DFT results

We ran GGA-PBE on Li<sub>2</sub>TaAsO<sub>6</sub> (R3) (remark: doubtful) and found that its electron effective mass m* is 0.91 m0.
We ran SevenNet-0 (machine-learned potential) on iridium monosilicide (IrSi) (P2<sub>1</sub>3) and found that its lowest zone-centre optic mode frequency (negative when imaginary) is 91.12 cm⁻¹.
We ran GGA-PBEsol on Mg3GaAs (Pm-3m) and found that its formation energy from the elements is 0.08 eV per atom.
When Hf<sub>3</sub>Ru<sub>2</sub> (P6<sub>3</sub>/m) is calculated with GGA-PBE, the lowest zone-centre optic mode frequency (negative when imaginary) is 55.80 cm⁻¹.
We ran GGA-PBEsol on TiWIr<sub>2</sub> (P4/mmm) and found that its formation energy from the elements is -0.54 eV per atom.
When Zr<sub>2</sub>NCl (P-6m2) (biaxial ε<sub>∥</sub> = -1.2%, (0001) plane) is calculated with RPBE, the N(E) within ~0.2 eV of E<sub>F</sub> is 0.340 states/eV per atom and the avg. Fermi velocity v<sub>F</sub> is 4.139 10⁵ m/s.
We ran B3LYP on MgSc2O4 (Fd-3m) and found that its computed band gap is 5.98 eV.
When ordered Cd<sub>0.25</sub>Mg<sub>0.75</sub>O (P-4m2) is calculated with LDA (remark: doubtful: it includes the strain energy of another functional's geometry), the formation energy from the elements is -2.49 eV per atom.
When MoFeGa<sub>2</sub>Ge<sub>2</sub> (P-4m2) (uniaxial [100] strain of +1.6%, laterally clamped) is calculated with LDA, the N(E) within ~0.2 eV of E<sub>F</sub> is 0.799 states/eV per atom, the electron spin polarization in an energy window around E<sub>F</sub> is -16.39 %, the largest on-site spin moment is 1.483 μB, the energy difference ΔE with respect to the unstrained lattice is 1.820 meV/atom and the applied uniaxial stress (σ > 0 for tension) is 2.491 GPa.
We ran r²SCAN on ZrPb2O6 (C222) (at 1.5 GPa) and found that its volume is 24.9 Å³/atom.
When Nb<sub>3</sub>Sb (Pm-3n) (under uniaxial strain of +1% in the [110] direction) is calculated with GGA-PBE (remark: doubtful), the N(E) within ~0.2 eV of E<sub>F</sub> is 0.492 states/eV per atom.
When Al<sub>3</sub>V<sub>2</sub>As<sub>3</sub> (R32) is calculated with PET-OMat-S (machine-learned potential), the bulk elastic modulus is 88 GPa.